First-principles data

| Compound | Symmetry | Theory | Result |
|---|---|---|---|
| trigonal Rb2PrGdO4 | P-3m1, trigonal | r2SCAN | first-neighbor distance r(Gd–O) 2.37 Å; first-neighbor distance r(Pr–O) 2.43 Å; first-neighbor distance r(Rb–O) 2.95 Å |
| orthorhombic CaAg2Au10 | Fmmm, orthorhombic | r2SCAN | first-neighbor distance r(Ag–Au) 2.74 Å; distance between nearest gold atoms 2.77 Å; first-neighbor distance r(Ca–Au) 3.25 Å |
| orthorhombic BaMg2F7 | Cmmm, orthorhombic | r2SCAN | first-neighbor distance r(Mg–F) 1.96 Å; first-neighbor distance r(Ba–F) 2.72 Å |
| Zr2MoGa | P4/mmm | r2SCAN | first-neighbor distance r(Zr–Mo) 2.88 Å; first-neighbor distance r(Zr–Ga) 2.93 Å |
| monoclinic RbCaMnI5 | C2/c, monoclinic | r²SCAN+U+rVV10 | first-neighbor distance r(Mn–I) 2.71 Å; first-neighbor distance r(Ca–I) 3.00 Å; first-neighbor distance r(Rb–I) 3.58 Å |
| orthorhombic Nb2PdIn | Pmma, orthorhombic | r2SCAN | distance between nearest niobium atoms 2.80 Å; first-neighbor distance r(Pd–In) 2.81 Å |
| CoGeON | P4/mmm | r2SCAN | first-neighbor distance r(Co–O) 2.12 Å; first-neighbor distance r(Ge–N) 2.12 Å |
| rhombohedral Sc4AgZnGa2 | R-3m, rhombohedral | r2SCAN | first-neighbor distance r(Sc–Zn) 2.87 Å; first-neighbor distance r(Sc–Ga) 2.89 Å; first-neighbor distance r(Sc–Ag) 2.92 Å |
| Hf2Cr4Ge5 | Ibam | r2SCAN | first-neighbor distance r(Cr–Ge) 2.48 Å; first-neighbor distance r(Hf–Ge) 2.69 Å |
| B2 CdO | - | r2SCAN | first-neighbor distance r(Cd–O) 2.50 Å |
| hexagonal LaMg4Ag | P-62m, hexagonal | r2SCAN | first-neighbor distance r(Mg–Ag) 2.70 Å; first-neighbor distance r(La–Ag) 3.17 Å |
| orthorhombic Hf4GaC2 | Cmcm, orthorhombic | r2SCAN | first-neighbor distance r(Hf–C) 2.26 Å; first-neighbor distance r(Hf–Ga) 2.69 Å |
| Hf8Sn | I4/mmm | r2SCAN | distance between nearest hafnium atoms 3.09 Å; first-neighbor distance r(Hf–Sn) 3.15 Å |
| monoclinic Mg3Ag6In2 | C2/m, monoclinic | r2SCAN | first-neighbor distance r(Mg–Ag) 2.75 Å; first-neighbor distance r(Ag–In) 2.81 Å |
| rhombohedral Sr3W2O9 | R-3c, rhombohedral | r2SCAN | first-neighbor distance r(W–O) 1.81 Å; first-neighbor distance r(Sr–O) 2.69 Å |
| orthorhombic Ba2BeO3 | Cmce, orthorhombic | r2SCAN | first-neighbor distance r(Be–O) 1.68 Å; first-neighbor distance r(Ba–O) 2.67 Å |
| C6H18Cl4N2Pd | P-1 | r²SCAN+rVV10 | first-neighbor distance r(N–H) 1.03 Å; first-neighbor distance r(H–C) 1.09 Å; first-neighbor distance r(H–Cl) 2.22 Å; first-neighbor distance r(Pd–Cl) 2.33 Å |
| CsPbPSe4 | P21/m | r²SCAN+rVV10 | first-neighbor distance r(P–Se) 2.20 Å; first-neighbor distance r(Pb–Se) 3.01 Å; first-neighbor distance r(Cs–Se) 3.56 Å |
| Pu2Br3F | C2/m | r²SCAN+rVV10 | first-neighbor distance r(Pu–F) 2.37 Å; first-neighbor distance r(Pu–Br) 2.99 Å |
| monoclinic C9H11NO5S | P21, monoclinic | r²SCAN+rVV10 | first-neighbor distance r(H–O) 1.00 Å; first-neighbor distance r(H–N) 1.03 Å; first-neighbor distance r(C–H) 1.08 Å; first-neighbor distance r(C–O) 1.21 Å; distance between nearest carbon atoms 1.39 Å; first-neighbor distance r(O–S) 1.45 Å |
| AgMoF6 | P-1 | r²SCAN+U | first-neighbor distance r(Mo–F) 1.88 Å; first-neighbor distance r(Ag–F) 2.38 Å |
| orthorhombic ordered Zr0.5Ti0.5 | Pmma, orthorhombic | r2SCAN | distance between nearest titanium atoms 2.99 Å; first-neighbor distance r(Zr–Ti) 3.00 Å |
| monoclinic Ag2MnCr2Se6 | C2/m, monoclinic | r2SCAN | first-neighbor distance r(Mn–Se) 2.50 Å; first-neighbor distance r(Cr–Se) 2.52 Å; first-neighbor distance r(Ag–Se) 2.68 Å |
| tetragonal CrNi2Rh5 | I4/mmm, tetragonal | r2SCAN | first-neighbor distance r(Ni–Rh) 2.59 Å; first-neighbor distance r(Cr–Rh) 2.66 Å |